{"compound": "trigonal TaHfInC", "space_group": "P3̄m1", "method": "DFT-PBEsol", "formation energy per atom [eV per atom]": -0.6}
{"compound": "tetragonal PNO", "space_group": "P4̄", "method": "DFT (r2SCAN)", "mean atomic volume [Å^3/atom]": 12}
{"compound": "tetragonal YAlO₂S", "space_group": "P4mm", "method": "BLYP", "C33 [GPa]": 175.2, "C44 [GPa]": 47.20, "Poisson's ratio (Voigt–Reuss–Hill average)": 0.253, "polycrystalline P-wave velocity [km/s]": 7.104, "S-wave velocity of the polycrystalline material [km/s]": 4.086, "θ_D from elastic constants [K]": 543.6}
{"compound": "hexagonal TaZrN₂", "space_group": "P6̄2m", "system": "at the lattice parameters of TaNbN₂", "method": "hybrid DFT (HSE06)", "calculated VBM–CBM gap [eV]": 0.0}
{"compound": "orthorhombic TiNb₂Mo₃", "space_group": "Cmmm", "method": "MACE-MPA-0 (machine-learned potential)", "mean atomic volume [Å^3/atom]": 17}
{"compound": "AlPbP", "space_group": "P3m1", "method": "DFT (r2SCAN)", "calculated density [g/cc]": 5.684, "mean distance to the closest neighbouring atom [Å]": 2.498, "unit cell dimension a [Å]": 3.788, "unit-cell parameter c [Å]": 12.47, "average distance from the Pb site to its 4 nearest neighbors [Å]": 3.363}
{"compound": "Y3HfCu2", "space_group": "P4/mmm", "method": "DFT-PBEsol", "ρ_0λ within the basal plane [10⁻¹⁶ Ω m²]": 11.42, "ρ × λ parallel to the c axis [10⁻¹⁶ Ω m²]": 25.10, "Poisson's ratio (Voigt–Reuss–Hill average)": 0.267, "polycrystalline P-wave velocity [km/s]": 4.225, "S-wave velocity of the polycrystalline material [km/s]": 2.381, "θ_D from elastic constants [K]": 282.1}
{"compound": "trigonal ordered CdSe₀.₅Te₀.₅", "space_group": "P3m1", "method": "DFT (r2SCAN)", "mean atomic volume [Å^3/atom]": 32}
{"compound": "orthorhombic tantalum disilicide (TaSi₂)", "space_group": "Cmcm", "method": "CHGNet 0.3.0 (machine-learned potential)", "softest optical mode frequency at q = 0 (negative if unstable) [cm⁻¹]": 48.59}
{"compound": "rhombohedral Y₂B", "space_group": "R3̄m", "method": "DFT (LDA)", "electronic DOS in a window of about ±0.2 eV centered on the Fermi energy [states/eV per atom]": 1.709, "mean Fermi velocity ⟨v_F⟩ [10⁵ m/s]": 1.867}
{"compound": "Co4MnNi3B4", "space_group": "Amm2", "method": "DFT-PBEsol", "mean atomic volume [Å^3/atom]": 9}
{"compound": "NbRh2Al3", "space_group": "P4/mmm", "system": "+2% biaxial strain in the (001) plane", "method": "DFT-PBEsol", "remark": "without LO-TO splitting", "highest-frequency Γ mode without LO–TO splitting [cm⁻¹]": 386}
{"compound": "hexagonal dimanganese nitride (Mn₂N)", "space_group": "P6₃/mmc", "system": "biaxially strained by +1.2% in the (0001) plane", "method": "vdW-DF-cx", "electronic DOS in a window of about ±0.2 eV centered on the Fermi energy [states/eV per atom]": 0.846, "E_strain [meV per atom]": 4.843, "direction-averaged in-plane stress σ_ip (positive for tension) [GPa]": 7.488}
{"compound": "Sc3CoIn2", "space_group": "P4/mmm", "system": "+2.4% biaxial strain in the (110) plane", "method": "BEEF-vdW", "electronic DOS in a window of about ±0.2 eV centered on the Fermi energy [states/eV per atom]": 0.547, "max. atomic spin moment m_s [Bohr magnetons]": 1.075, "direction-averaged in-plane stress σ_ip (positive for tension) [GPa]": 2.936}
{"compound": "hexagonal WVN₂", "space_group": "P6̄", "method": "PET-MAD-S 1.6 (machine-learned potential)", "softest optical mode frequency at q = 0 (negative if unstable) [cm⁻¹]": 154.9}
{"compound": "monoclinic phosphorus mononitride (PN)", "space_group": "C2/m", "method": "DFT (LDA)", "remark": "doubtful: it relaxed to a cell whose proportions differ from the given one's by over 8%", "mean atomic volume [Å^3/atom]": 18}
{"compound": "MgTaAu2", "space_group": "I4/mmm", "system": "on the lattice of MgTaIr2", "method": "DFT (r2SCAN)", "ρ_0λ within the basal plane [10⁻¹⁶ Ω m²]": 9.468, "ρ × λ parallel to the c axis [10⁻¹⁶ Ω m²]": 14.45}
{"compound": "rock-salt ScS", "space_group": "Fm-3m", "method": "DFT (r2SCAN)", "electronic DOS in a window of about ±0.4 eV centered on the Fermi energy [states/eV per atom]": 0.489}
{"compound": "triclinic ordered Ba₂SiSe₀.₅S₃.₅", "space_group": "P1", "method": "DFT (r2SCAN)", "calculated smallest valence-to-conduction band gap at the same k-point [eV]": 3.337}
{"compound": "TiAuIn2", "space_group": "P4/mmm", "system": "-2.4% uniaxial strain along [001]", "method": "PET-OMat-S (machine-learned potential)", "E_strain [meV per atom]": 2.938, "axial stress under uniaxial loading (tensile positive) [GPa]": -1.736}
{"compound": "Ag2ZnSiSSe3", "space_group": "Cm", "system": "-1.6% biaxial strain in the (100) plane", "method": "DFT (r2SCAN)", "E_strain [meV per atom]": 3.494, "direction-averaged in-plane stress σ_ip (positive for tension) [GPa]": -1.476}
{"compound": "triclinic In₂SnSe₅", "space_group": "P1", "method": "DFT-PBEsol", "remark": "doubtful", "ε_∞ (isotropic average)": 8.227, "orientationally averaged refractive index in the long-wavelength limit": 2.868}
{"compound": "trigonal MgCd₂S₃", "space_group": "P3̄m1", "system": "biaxially strained by -0.5% in the (0001) plane", "method": "PET-OMAD-S (machine-learned potential)", "direction-averaged lattice contribution to the thermal conductivity at room temperature [W/mK]": 1.963, "phonon thermal conductivity κ_ph in the plane normal to c at room temperature [W/mK]": 2.029, "phonon thermal conductivity along the c-axis at room temperature [W/mK]": 1.831, "isotopically pure lattice thermal conductivity κ_pure at room temperature, averaged over x, y and z [W/mK]": 1.971}
{"compound": "orthorhombic scandium(III) selenide (Sc₂Se₃)", "space_group": "Pnma", "system": "ε_biax = +4.5% in the (001) plane, all other strains zero", "method": "DFT-PBEsol", "E_strain [meV per atom]": 44.98, "direction-averaged in-plane stress σ_ip (positive for tension) [GPa]": 6.990}